First-principles data

Formula; System; Functional; Remark; (+1/0) charge transition level above the Ge VBM [eV]; Ec − E(+1/0), Ge [eV]; (+1/0) charge transition level above the VBM of amorphous GeO2 [eV]; Thermodynamic transition level (+1/0), energy below the conduction band minimum of amorphous GeO2 [eV]
near-interface H interstitial in GeO2/Ge(001); d = 6.3 Å into Ge from interface 1, 2-fold Ge coordination for q = +1, 1-fold for q = -1; HSE06; "one site in one model; a metastable level; this method missed its lab check"; 0.52; 0.14; 4.05; 1.14